Calculated properties

* CaMgMo2O8 [P422]: LDA (remark: doubtful: it includes the strain energy of another functional's geometry) energy relative to the composition-weighted average of CaMoO4 and MgMoO4 in their P4/nbm forms 17.83 meV/atom
* CdIn4P4S [R3m, no. 160], Al at the In position (site 4 of 4), 1-in-16 replacement: GW (G0W0 from PBE) computed largest eigenvalue gap in the neighborhood of the Fermi level 1.153 eV, computed energy separation between the highest filled and lowest empty states 1.153 eV
* TaPt2SSe5 [Cm, no. 8], free-standing 2D crystal, number of layers: 1: r²SCAN+D3(BJ) enthalpy of formation -0.4 eV per atom
* InAl4N2P3 [R3m, no. 160], (11-20) face, thickness t = 5.5 Å: HSE12s+SOC computed bandgap energy 1.5 eV